Simulation summary

Task: estimate the ωB97X-D3(BJ) result for gaseous c-C3F6O⁻ (doublet, rearranged, anion of: hexafluoropropylene oxide).
Answer: zero-point energy 0.958 eV

Task: estimate the ωB97X-D3(BJ) result for gaseous SeF3⁺ (singlet, cation of: selenium trifluoride).
Answer: zero-point energy 0.214 eV

Task: estimate the ωB97X-D3(BJ) result for gaseous C4F10 (name: decafluorobutane).
Answer: zero-point energy 1.495 eV

Task: estimate the ωB97X-D3(BJ) result for gaseous IrCl2Br⁺ (quartet, cation of: bromodichloroiridium) (remark: a ground state's spin is unsure).
Answer: zero-point energy 0.097 eV